According to PET-OMAD-S (machine-learned potential), ordered CdSnP$_{0.5}$Sb$_{1.5}$ (C2) has a K$_0$ of 46 GPa.
At the r²SCAN level, the (10-10) surface of Mg5Cu (P-62m) (4.6 Å film) shows an electron work function of 3.52 eV.
According to HSE, a neutral zirconium vacancy (V$_\text{Zr}$) in Zr$_2$Nb$_2$Pd (I4/mmm) (vs. pure elements, 25 atoms/cell) (remark: doubtful: it includes the strain energy of another functional's geometry) has a ΔE$_f$ of 3.14 eV.
At the r2SCAN+D3(BJ) level, a neutral Te vacancy (next to 3 Zr) in ZrTiSe2Te2 (P3m1) (24-atom cell) shows a density of states within about 0.4 eV of the Fermi energy of 0.519 states/eV per atom.
At the SevenNet-0 (machine-learned potential) level, a neutral indium antisite on the aluminum site (In$_\text{Al}$) in ordered In$_{0.2}$Ga$_{0.4}$Al$_{0.4}$N (Imm2) (vs. pure elements, 30 atoms/cell) shows a ΔE$_f$ of 3.55 eV.
At the r²SCAN level, a (1 0 0) slab of KMnCl$_3$ (P4/mbm) (d$_{slab}$ = 6.9 Å) (remark: not the ground state) shows an IP of 5.50 eV.
According to r2SCAN+SOC, SrLaCoH$_6$ (F$\bar{4}$3m) (remark: doubtful) has a largest single-site spin moment (m$_{max}$) of 1.371 μB.
At the GGA-PBEsol level, AgPb$_2$ClBr$_4$ (C2/m) (remark: without LO-TO splitting) shows an ω$_{max}$(Γ) of 164 cm^-1.